r2SCAN gives an In atom (neighbours O at 2.03, 2.07, 2.16, 2.19 and 2.21 Å; nearest metal Ga at 2.96 Å; 2.46 Å from the defect) at an O vacancy (charge +1; the missing O was bonded to 4 In; nearest metals In at 2.1 Å, In at 2.2 Å, In at 2.4 Å, In at 2.5 Å and Ga at 3.4 Å) in amorphous oxide of In and Ga in the atomic ratio 2:1 (remark: a learned potential made the glass; it may ionize in a larger cell; this form is never the stable one in HSE06) a N_s↑ − N_s↓ in the atom's PAW sphere of 0.007 electrons, a p contribution to the atom's net spin in its projector augmented-wave (PAW) sphere of 0.003 electrons and a d component of the site-projected spin magnetisation (PAW sphere) of 0.001 electrons.

LAK on r2SCAN geometries gives a Zn atom (neighbours O at 1.91, 1.96, 1.99 and 2.17 Å; nearest metal Ga at 2.85 Å; 4.55 Å from the defect) at an O vacancy (charge +1; the missing O was bonded to 2 Ga and 1 Zn; nearest metals Ga at 1.8 Å, Zn at 2.5 Å, Ga at 2.7 Å, Zn at 3.6 Å and Ga at 3.7 Å) in amorphous Ga-Zn oxide (Ga:Zn = 1:1) (remark: a learned potential made the glass; this form is never the stable one in HSE06) a N_s↑ − N_s↓ in the atom's PAW sphere of 0.003 electrons, a p contribution to the atom's net spin in its projector augmented-wave (PAW) sphere of 0.002 electrons and a d component of the site-projected spin magnetisation (PAW sphere) of 0.001 electrons.

HSE06 on r2SCAN geometries predicts that an O atom (neighbours Ga at 1.92 Å (which has 5 O), In at 2.15 Å (4 O), In at 2.21 Å (5 O), In at 2.38 Å (6 O); 3.55 Å from the defect) at an O vacancy holding one H (charge 0; as H on metal; the missing O was bonded to 1 In and 2 Zn; nearest metals Zn at 1.8 Å, Zn at 1.8 Å, In at 2.6 Å, Ga at 3.3 Å and Ga at 3.7 Å) in In-Ga-Zn oxide (amorphous, 1:2:1 metal atomic ratio) (remark: a learned potential made the glass; this form is never the stable one in HSE06) has a N_s↑ − N_s↓ in the atom's PAW sphere of 0.008 electrons and a p contribution to the atom's net spin in its projector augmented-wave (PAW) sphere of 0.084 electrons.

HSE06 on r2SCAN geometries gives a Ga atom (neighbours O at 1.82, 1.82, 1.86 and 1.88 Å; nearest metal Ga at 2.99 Å; 4.59 Å from the defect) at an O vacancy (charge +1; the missing O was bonded to 1 In, 1 Ga and 1 Zn; nearest metals Ga at 1.6 Å, In at 2.0 Å, Zn at 2.4 Å, Zn at 3.2 Å and Zn at 3.3 Å) in amorphous In-Ga-Zn oxide (In:Ga:Zn = 1:1:2) (remark: a learned potential made the glass; this form is never the stable one in HSE06) a N_s↑ − N_s↓ in the atom's PAW sphere of 0.001 electrons, a p contribution to the atom's net spin in its projector augmented-wave (PAW) sphere of 0.001 electrons and a d component of the site-projected spin magnetisation (PAW sphere) of 0.001 electrons.

HSE06 on r2SCAN geometries gives an O atom (neighbours Zn at 1.98 Å (which has 3 O), In at 2.09 Å (5 O), In at 2.16 Å (6 O), In at 2.23 Å (4 O); 2.53 Å from the defect) at an O vacancy holding one H (charge 0; as H on metal; the missing O was bonded to 2 In and 2 Zn; nearest metals Zn at 1.9 Å, In at 2.0 Å, Zn at 2.0 Å, In at 2.5 Å and In at 3.5 Å) in amorphous In-Ga-Zn oxide (In:Ga:Zn = 2:1:3) (remark: a learned potential made the glass; it may ionize in a larger cell; this form is never the stable one in HSE06) a N_s↑ − N_s↓ in the atom's PAW sphere of 0.006 electrons and a p contribution to the atom's net spin in its projector augmented-wave (PAW) sphere of 0.044 electrons.

HSE06 on r2SCAN geometries predicts that a Ga atom (neighbours O at 1.83, 1.84 and 1.97 Å; nearest metal Zn at 2.70 Å; 1.96 Å from the defect) with the most spin in its sphere at an O vacancy (charge +1; the missing O was bonded to 3 Ga; nearest metals Ga at 1.5 Å, Ga at 2.0 Å, Ga at 2.9 Å, Zn at 3.4 Å and Ga at 3.5 Å) in amorphous oxide of Ga and Zn in the atomic ratio 2:1 (remark: a learned potential made the glass; this form is never the stable one in HSE06) has a N_s↑ − N_s↓ in the atom's PAW sphere of 0.061 electrons, a p contribution to the atom's net spin in its projector augmented-wave (PAW) sphere of 0.095 electrons and a d component of the site-projected spin magnetisation (PAW sphere) of 0.013 electrons.

HSE06 on r2SCAN geometries gives an In atom (neighbours O at 2.04, 2.05, 2.15 and 2.15 Å; nearest metal In at 2.86 Å; 4.06 Å from the defect) at an O vacancy (charge +1; the missing O was bonded to 2 In and 2 Zn; nearest metals Zn at 2.1 Å, Zn at 2.2 Å, In at 2.3 Å, In at 2.6 Å and Zn at 3.3 Å) in amorphous oxide of In and Zn in the atomic ratio 1:2 (remark: a learned potential made the glass; it may ionize in a larger cell; this form is never the stable one in HSE06) a N_s↑ − N_s↓ in the atom's PAW sphere of 0.047 electrons, a p contribution to the atom's net spin in its projector augmented-wave (PAW) sphere of 0.031 electrons and a d component of the site-projected spin magnetisation (PAW sphere) of 0.013 electrons.

HSE06 on r2SCAN geometries gives an In atom (neighbours O at 2.06, 2.08, 2.11, 2.14 and 2.17 Å; nearest metal Ga at 3.07 Å; 3.7 Å from the defect) at an O vacancy (charge +1; the missing O was bonded to 1 In, 2 Ga and 1 Zn; nearest metals Ga at 1.8 Å, Zn at 2.1 Å, In at 2.3 Å, Ga at 2.3 Å and Ga at 3.4 Å) in InGaZnO4 in the amorphous state (remark: a learned potential made the glass; it may ionize in a larger cell; this form is never the stable one in HSE06) a N_s↑ − N_s↓ in the atom's PAW sphere of 0.003 electrons, a p contribution to the atom's net spin in its projector augmented-wave (PAW) sphere of 0.000 electrons and a d component of the site-projected spin magnetisation (PAW sphere) of 0.000 electrons.

r2SCAN gives a Ga atom (neighbours O at 1.90, 1.92, 1.95, 1.99 and 2.01 Å; nearest metal Ga at 2.83 Å; 4.2 Å from the defect) at interstitial H (charge 0; as H on metal; nearest metals Ga at 1.8 Å, Ga at 2.2 Å, Ga at 2.6 Å, Ga at 2.8 Å and Ga at 3.4 Å) in Ga2O3 in the amorphous state (remark: a learned potential made the glass; this form is never the stable one in HSE06) a N_s↑ − N_s↓ in the atom's PAW sphere of 0.001 electrons, a p contribution to the atom's net spin in its projector augmented-wave (PAW) sphere of 0.001 electrons and a d component of the site-projected spin magnetisation (PAW sphere) of 0.001 electrons.

r2SCAN predicts that an O atom (neighbours Zn at 2.00 Å (which has 4 O), In at 2.09 Å (4 O), In at 2.15 Å (4 O), In at 2.64 Å (6 O); 2.75 Å from the defect) at an O vacancy (charge +1; the missing O was bonded to 4 In; nearest metals In at 2.2 Å, In at 2.3 Å, In at 2.4 Å and In at 2.7 Å) in In-Ga-Zn oxide (amorphous, 10:1:1 metal atomic ratio) (remark: a learned potential made the glass; it may ionize in a larger cell; this form is never the stable one in HSE06) has a N_s↑ − N_s↓ in the atom's PAW sphere of 0.007 electrons and a p contribution to the atom's net spin in its projector augmented-wave (PAW) sphere of 0.036 electrons.

LAK on r2SCAN geometries predicts that a Ga atom (neighbours O at 1.83, 1.92, 1.92 and 2.12 Å; nearest metal In at 2.94 Å; 1.5 Å from the defect) at an O vacancy (charge +1; the missing O was bonded to 2 Ga and 1 Zn; nearest metals Ga at 1.5 Å, Ga at 1.6 Å, Zn at 3.0 Å, Zn at 3.1 Å and Zn at 3.5 Å) in In-Ga-Zn oxide (amorphous, 1:3:6 metal atomic ratio) (remark: a learned potential made the glass; this form is never the stable one in HSE06) has a N_s↑ − N_s↓ in the atom's PAW sphere of 0.032 electrons, a p contribution to the atom's net spin in its projector augmented-wave (PAW) sphere of 0.031 electrons and a d component of the site-projected spin magnetisation (PAW sphere) of 0.011 electrons.

HSE06 on r2SCAN geometries gives an O atom (neighbours Ga at 1.80 Å (which has 3 O), Ga at 1.88 Å (5 O), Zn at 2.05 Å (4 O); 1.83 Å from the defect) at an O vacancy (charge +1; the missing O was bonded to 1 In, 1 Ga and 1 Zn; nearest metals Zn at 2.1 Å, In at 2.4 Å, Ga at 2.4 Å, Ga at 2.6 Å and Zn at 3.2 Å) in In-Ga-Zn oxide (amorphous, 3:2:1 metal atomic ratio) (remark: a learned potential made the glass; this form is never the stable one in HSE06) a N_s↑ − N_s↓ in the atom's PAW sphere of 0.005 electrons and a p contribution to the atom's net spin in its projector augmented-wave (PAW) sphere of 0.060 electrons.

LAK on r2SCAN geometries gives an O atom (neighbours Ga at 1.94 Å (which has 4 O), Ga at 2.04 Å (5 O), In at 2.05 Å (3 O); 3.24 Å from the defect) at an O vacancy holding one H (charge 0; as H on metal; the missing O was bonded to 3 Ga; nearest metals Ga at 1.8 Å, In at 2.0 Å, Ga at 2.7 Å, Ga at 3.3 Å and Ga at 3.4 Å) in amorphous In-Ga oxide (In:Ga = 1:1) (remark: a learned potential made the glass; this form is never the stable one in HSE06) a N_s↑ − N_s↓ in the atom's PAW sphere of 0.002 electrons and a p contribution to the atom's net spin in its projector augmented-wave (PAW) sphere of 0.050 electrons.

r2SCAN predicts that an O atom (neighbours In at 2.07 Å (which has 5 O), In at 2.07 Å (4 O), In at 2.09 Å (6 O); 3.92 Å from the defect) at an O vacancy holding one H (charge 0; as H on metal; the missing O was bonded to 1 In, 1 Ga and 1 Zn; nearest metals Ga at 1.8 Å, Zn at 1.9 Å, In at 2.7 Å, Zn at 3.0 Å and Zn at 3.3 Å) in In-Ga-Zn oxide (amorphous, 2:1:2 metal atomic ratio) (remark: a learned potential made the glass; it may ionize in a larger cell; this form is never the stable one in HSE06) has a N_s↑ − N_s↓ in the atom's PAW sphere of 0.006 electrons and a p contribution to the atom's net spin in its projector augmented-wave (PAW) sphere of 0.047 electrons.

LAK on r2SCAN geometries gives a Zn atom (neighbours O at 1.92, 1.97, 2.04 and 2.05 Å; nearest metal Zn at 2.87 Å; 4.65 Å from the defect) at an O vacancy (charge +1; the missing O was bonded to 2 Ga and 2 Zn; nearest metals Zn at 1.7 Å, Ga at 1.8 Å, Ga at 2.2 Å, Zn at 2.9 Å and Ga at 3.6 Å) in amorphous oxide of Ga and Zn in the atomic ratio 1:2 (remark: a learned potential made the glass; this form is never the stable one in HSE06) a N_s↑ − N_s↓ in the atom's PAW sphere of 0.003 electrons, a p contribution to the atom's net spin in its projector augmented-wave (PAW) sphere of 0.003 electrons and a d component of the site-projected spin magnetisation (PAW sphere) of 0.001 electrons.

LAK on r2SCAN geometries predicts that an O atom (neighbours Ga at 1.82 Å (which has 3 O), Ga at 1.85 Å (4 O), Zn at 2.10 Å (5 O); 3.15 Å from the defect) at an O vacancy (charge +1; the missing O was bonded to 3 Ga; nearest metals Ga at 1.7 Å, Ga at 1.9 Å, Ga at 2.6 Å, Zn at 3.4 Å and Ga at 3.4 Å) in amorphous In-Ga-Zn oxide (In:Ga:Zn = 1:4:1) (remark: a learned potential made the glass; this form is never the stable one in HSE06) has a N_s↑ − N_s↓ in the atom's PAW sphere of 0.002 electrons and a p contribution to the atom's net spin in its projector augmented-wave (PAW) sphere of 0.070 electrons.

HSE06 on r2SCAN geometries gives an O atom (neighbours Zn at 1.93 Å (which has 3 O), Zn at 2.02 Å (4 O), Zn at 2.05 Å (4 O), In at 2.09 Å (5 O); 2.41 Å from the defect) at interstitial H (charge 0; as H on metal; nearest metals Zn at 1.7 Å, Zn at 1.8 Å, Zn at 2.5 Å, Zn at 2.8 Å and Zn at 2.8 Å) in amorphous oxide of In and Zn in the atomic ratio 1:3 (remark: a learned potential made the glass; the structure isn't a minimum in HSE06; this form is never the stable one in HSE06) a N_s↑ − N_s↓ in the atom's PAW sphere of 0.003 electrons and a p contribution to the atom's net spin in its projector augmented-wave (PAW) sphere of 0.072 electrons.

HSE06 on r2SCAN geometries predicts that an O atom (neighbours Zn at 2.02 Å (which has 4 O), Zn at 2.03 Å (4 O), In at 2.21 Å (6 O), In at 2.31 Å (5 O); 3.19 Å from the defect) at an O vacancy (charge +1; the missing O was bonded to 2 In and 2 Zn; nearest metals In at 2.0 Å, Zn at 2.0 Å, In at 2.5 Å, Zn at 2.7 Å and Zn at 3.1 Å) in In-Ga-Zn oxide (amorphous, 5:1:6 metal atomic ratio) (remark: a learned potential made the glass; it may ionize in a larger cell; this form is never the stable one in HSE06) has a N_s↑ − N_s↓ in the atom's PAW sphere of 0.007 electrons and a p contribution to the atom's net spin in its projector augmented-wave (PAW) sphere of 0.029 electrons.

r2SCAN predicts that a Zn atom (neighbours O at 1.96, 2.00 and 2.07 Å; nearest metal Zn at 2.71 Å; 1.64 Å from the defect) with the most spin in its sphere at an O vacancy (charge +1; the missing O was bonded to 1 In and 2 Zn; nearest metals Zn at 1.6 Å, Zn at 1.7 Å, Zn at 2.7 Å, In at 3.0 Å and In at 3.1 Å) in In-Ga-Zn oxide (amorphous, 1:1:4 metal atomic ratio) (remark: a learned potential made the glass; it may ionize in a larger cell; this form is never the stable one in HSE06) has a N_s↑ − N_s↓ in the atom's PAW sphere of 0.075 electrons, a p contribution to the atom's net spin in its projector augmented-wave (PAW) sphere of 0.058 electrons and a d component of the site-projected spin magnetisation (PAW sphere) of 0.001 electrons.

LAK on r2SCAN geometries predicts that a Ga atom (neighbours O at 1.84, 1.86, 1.94 and 1.96 Å; nearest metal In at 2.99 Å; 2.01 Å from the defect) at an O vacancy (charge +1; the missing O was bonded to 1 In and 2 Ga; nearest metals Ga at 1.8 Å, Ga at 2.0 Å, In at 2.3 Å, Ga at 3.4 Å and Zn at 3.6 Å) in In-Ga-Zn oxide (amorphous, 2:3:1 metal atomic ratio) (remark: a learned potential made the glass; this form is never the stable one in HSE06) has a N_s↑ − N_s↓ in the atom's PAW sphere of 0.009 electrons, a p contribution to the atom's net spin in its projector augmented-wave (PAW) sphere of 0.013 electrons and a d component of the site-projected spin magnetisation (PAW sphere) of 0.009 electrons.

HSE06 on r2SCAN geometries gives an In atom (neighbours O at 2.14, 2.17, 2.19, 2.21, 2.22 and 2.35 Å; nearest metal Zn at 2.91 Å; 4.28 Å from the defect) at interstitial H (charge 0; as H on metal; nearest metals Zn at 1.7 Å, In at 2.1 Å, In at 2.4 Å, In at 3.0 Å and In at 3.3 Å) in amorphous In-Zn oxide (In:Zn = 1:1) (remark: a learned potential made the glass; the structure isn't a minimum in HSE06; this form is never the stable one in HSE06) a N_s↑ − N_s↓ in the atom's PAW sphere of -0.002 electrons, a p contribution to the atom's net spin in its projector augmented-wave (PAW) sphere of 0.001 electrons and a d component of the site-projected spin magnetisation (PAW sphere) of 0.001 electrons.

r2SCAN gives a Zn atom (neighbours O at 1.93, 1.94, 1.94 and 2.13 Å; nearest metal Zn at 2.87 Å; 7.24 Å from the defect) at an O vacancy holding one H (charge 0; as H on metal; the missing O was bonded to 1 Ga and 2 Zn; nearest metals Zn at 1.8 Å, Zn at 2.1 Å, Zn at 2.7 Å, Zn at 2.8 Å and Ga at 2.8 Å) in amorphous Ga-Zn oxide (Ga:Zn = 1:5) (remark: a learned potential made the glass; the structure isn't a minimum in HSE06; this form is never the stable one in HSE06) a N_s↑ − N_s↓ in the atom's PAW sphere of 0.002 electrons, a p contribution to the atom's net spin in its projector augmented-wave (PAW) sphere of 0.003 electrons and a d component of the site-projected spin magnetisation (PAW sphere) of 0.003 electrons.

r2SCAN gives a Ga atom (neighbours O at 1.80, 1.81 and 1.90 Å; nearest metal Ga at 3.03 Å; 1.95 Å from the defect) with the most spin in its sphere at an O vacancy (charge +1; the missing O was bonded to 2 In and 1 Ga; nearest metals Ga at 2.0 Å, In at 2.3 Å, In at 2.4 Å, Ga at 2.9 Å and In at 3.5 Å) in amorphous oxide of In and Ga in the atomic ratio 3:1 (remark: a learned potential made the glass; it may ionize in a larger cell; this form is never the stable one in HSE06) a N_s↑ − N_s↓ in the atom's PAW sphere of 0.058 electrons, a p contribution to the atom's net spin in its projector augmented-wave (PAW) sphere of 0.058 electrons and a d component of the site-projected spin magnetisation (PAW sphere) of 0.005 electrons.

HSE06 on r2SCAN geometries predicts that an In atom (neighbours O at 2.11, 2.16, 2.18 and 2.28 Å; nearest metal In at 3.16 Å; 3.2 Å from the defect) with the most spin in its sphere at an O vacancy (charge +1; the missing O was bonded to 2 In and 2 Zn; nearest metals In at 2.0 Å, Zn at 2.2 Å, Zn at 2.6 Å, In at 3.2 Å and In at 3.5 Å) in In-Ga-Zn oxide (amorphous, 4:2:3 metal atomic ratio) (remark: a learned potential made the glass; it may ionize in a larger cell; this form is never the stable one in HSE06) has a N_s↑ − N_s↓ in the atom's PAW sphere of 0.142 electrons, a p contribution to the atom's net spin in its projector augmented-wave (PAW) sphere of 0.034 electrons and a d component of the site-projected spin magnetisation (PAW sphere) of 0.006 electrons.

LAK on r2SCAN geometries predicts that an In atom (neighbours O at 2.16, 2.18, 2.20, 2.20, 2.22 and 2.30 Å; nearest metal In at 3.18 Å; 5.02 Å from the defect) at an O vacancy holding one H (charge 0; as H on metal; the missing O was bonded to 3 In and 1 Ga; nearest metals Zn at 1.7 Å, Ga at 1.8 Å, In at 2.5 Å, Zn at 2.9 Å and Zn at 3.5 Å) in In-Ga-Zn oxide (amorphous, 3:1:2 metal atomic ratio) (remark: a learned potential made the glass; this form is never the stable one in HSE06) has a N_s↑ − N_s↓ in the atom's PAW sphere of 0.006 electrons, a p contribution to the atom's net spin in its projector augmented-wave (PAW) sphere of 0.004 electrons and a d component of the site-projected spin magnetisation (PAW sphere) of 0.001 electrons.

HSE06 on r2SCAN geometries predicts that a Ga atom (neighbours O at 1.82, 1.84, 1.85 and 1.88 Å; nearest metal Zn at 2.91 Å; 4.97 Å from the defect) at an O vacancy holding two H (charge +1; as one H on metal and a hydroxyl; the missing O was bonded to 3 Ga; nearest metals Ga at 1.8 Å, Ga at 1.9 Å, Ga at 2.3 Å, Zn at 2.8 Å and Ga at 3.0 Å) in amorphous oxide of Ga and Zn in the atomic ratio 5:1 (remark: a learned potential made the glass; this form is never the stable one in HSE06) has a N_s↑ − N_s↓ in the atom's PAW sphere of 0.005 electrons, a p contribution to the atom's net spin in its projector augmented-wave (PAW) sphere of 0.004 electrons and a d component of the site-projected spin magnetisation (PAW sphere) of 0.001 electrons.

HSE06 on r2SCAN geometries predicts that an O atom (neighbours In at 2.12 Å (which has 4 O), In at 2.23 Å (4 O), In at 2.25 Å (6 O), In at 2.33 Å (6 O); 2.53 Å from the defect) at an O vacancy (charge +1; the missing O was bonded to 3 In and 1 Zn; nearest metals In at 1.7 Å, Zn at 2.4 Å, In at 2.7 Å, In at 2.9 Å and In at 2.9 Å) in amorphous In-Zn oxide (In:Zn = 5:1) (remark: a learned potential made the glass; it may ionize in a larger cell; this form is never the stable one in HSE06) has a N_s↑ − N_s↓ in the atom's PAW sphere of 0.008 electrons and a p contribution to the atom's net spin in its projector augmented-wave (PAW) sphere of 0.045 electrons.